Computed values

formula  space group  system  functional  D(E) averaged from about 0.4 eV below to about 0.4 eV above E_F [states/eV per atom]  spin polarization P close to the Fermi level [%]  largest atomic spin magnetic moment [μ_B]
NpSi3  P4/mmm  neutral V_{Si} center (site 2 of 2), simulation box of 32 atoms  MS-B86bl  1.218  0.85  2.724